When VW in Cmmm is calculated with WC, the density of states within about 0.2 eV of the Fermi level is 0.893 states/eV per atom and the mean Fermi velocity is 5.037 10⁵ m/s.
We ran HSE06 on neutral Te on the Sb site (Te_Sb) (site 2 of 2) in Al5Sb3Te3 in Pmm2, No. 25 (44-atom simulation cell, with respect to the elemental phases) (remark: doubtful: it includes the strain energy of another functional's geometry) and found that its defect formation energy is 0.97 eV.